When a free-standing (100) slab of polar orthorhombic (Pca21) Hf0.5Zr0.5O2 with 5 cation layers (bare faces, alternately stacked Hf and Zr planes, polar direction parallel to c) is calculated with r²SCAN+rVV10 (remark: not checked against measurements; the k-mesh can miss a band edge), the ionisation energy EI on the P+ side is 7.46 eV, the IP on the negative side of the polarization is 7.59 eV, the EA of the positively polarized surface is 3.49 eV, the depth of the conduction band minimum below the vacuum level of the negative polar face is 3.62 eV and the calculated energy gap (counting any surface states) is 3.96 eV.
We ran r²SCAN+rVV10 on a free-standing (100) slab of polar orthorhombic (Pca21) HfO2 with 2 cation layers (polar axis: c, adsorbates: none) (remark: not checked against measurements; the film left that phase as it relaxed, and what it became depends on the search; the k-mesh can miss a band edge) and found that its ionization energy averaged over both surfaces is 7.75 eV, its EA (average of both surfaces) is 3.10 eV and its calculated energy gap (counting any surface states) is 4.65 eV.
We ran one-shot HSE06 on r²SCAN+rVV10 orbitals and geometries on a freestanding (100)-oriented monoclinic ZrO2 (P21/c) thin film with a thickness of 6 cation layers (surface oxygen replaced by fluorine (2 F per O), 2 O exchanged per side per 28 Å²) (remark: this method missed its lab check; the k-mesh can miss a band edge) and found that its ionisation energy from the bulk band edge (mean of both faces) is 8.48 eV.